Formula  System  Method  Remark  ¹¹⁵In C_Q [MHz]
amorphous InGaZnO₄ generated with a cooling rate of 270 K/ps  In atom (bonded to 5 O; to 6 O without the defect; 2.50 Å from the defect) at an O vacancy holding one H (charge +1; as H on metal; the missing O was bonded to 2 In and 1 Ga; nearest metals Ga at 1.9 Å, In at 2.1 Å, In at 2.5 Å, Ga at 3.5 Å and In at 3.5 Å)  HSE06 on r2SCAN geometries  such values missed their lab check, which had only other elements; a learned potential made the glass  293
a-In–Ga–Zn–O with cation ratio In:Ga:Zn = 2:1:1  In atom (bonded to 5 O at 2.06 to 2.47 Å), defect-free, quenched sample 1  LAK on r2SCAN geometries  such values missed their lab check, which had only other elements; a learned potential made the glass  279
a-In–Ga–Zn–O with cation ratio In:Ga:Zn = 10:1:1  In atom (bonded to 5 O at 2.06 to 2.18 Å), defect-free, quenched sample 1  HSE06 on r2SCAN geometries  such values missed their lab check, which had only other elements; a learned potential made the glass  218
amorphous In₂O₃  In atom (bonded to 5 O at 2.08 to 2.17 Å), defect-free, quenched sample 2  r2SCAN with semicore states  such values missed their lab check, which had only other elements; a learned potential made the glass  218
a-In–Ga–Zn–O with cation ratio In:Ga:Zn = 4:2:3  In atom (bonded to 6 O at 2.09 to 2.45 Å), defect-free, quenched sample 2  r2SCAN with semicore states  such values missed their lab check, which had only other elements; a learned potential made the glass  218
amorphous indium gallium oxide with an atomic In:Ga ratio of 1:1  In atom (bonded to 5 O and 1 H; to 6 O without the defect; 2.05 Å from the defect) at an O vacancy holding one H (charge +1; as H on metal; the missing O was bonded to 3 In and 1 Ga; nearest metals Ga at 1.8 Å, In at 2.3 Å, In at 2.4 Å, Ga at 3.2 Å and In at 3.3 Å)  HSE06 on r2SCAN geometries  such values missed their lab check, which had only other elements; a learned potential made the glass  -178
a-In–Ga–Zn–O with cation ratio In:Ga:Zn = 4:1:1  In atom (bonded to 6 O at 2.08 to 2.27 Å), defect-free, quenched sample 3  r2SCAN with semicore states  such values missed their lab check, which had only other elements; a learned potential made the glass  104